Simulation summary

When Ni3Si5P (space group No. 156) is calculated with LDA (remark: doubtful: it includes the strain energy of another functional's geometry), the energy of formation is -0.40 eV/atom.
We ran LDA on PbAl2ZrO6 (space group No. 121) (remark: doubtful: it includes the strain energy of another functional's geometry) and found that its energy of formation is -2.93 eV/atom.
We ran MACE-MPA-0+D3(BJ) (machine-learned potential) on CdZnSiO4 (space group No. 51) and found that its energy of formation is -1.89 eV/atom.
When LiGaS2 (space group No. 156) is calculated with LDA, the energy of formation is -1.04 eV/atom.